DFT results

DFT (r2SCAN) run on Sn substituting for Si at the CoSi2(110)/Si(110) interface, 1.59×10¹⁴ per cm² (remark: the contact is strongly strained; an idealized interface; this method failed its lab check) finished: segregation energy (from the interior of Si) = -0.16 eV, segregation energy (from the interior of CoSi2) = -1.08 eV, partition energy (inside CoSi2 less inside Si) = 0.92 eV
r2SCAN+rVV10 run on cubic La (100)/cubic AlP (110) junction finished: shortest distance across = 2.91 Å, interface dipole = -1.85 eV